First-principles data

Formula & Space group & Theory & Ti 3d PDOS at E$_F$ (states/eV/Ti atom) & Cu 3d PDOS at E$_F$ (states/eV/Cu atom) & In 5s PDOS at E$_F$ (states/eV/In atom) & In 5p PDOS at E$_F$ (states/eV/In atom) \\
\hline
Ti-Cu-In compound Ti$_3$Cu$_4$In$_2$ & #164 & DFT (r2SCAN) & 0.80 & 0.072 & 0.005 & 0.13 \\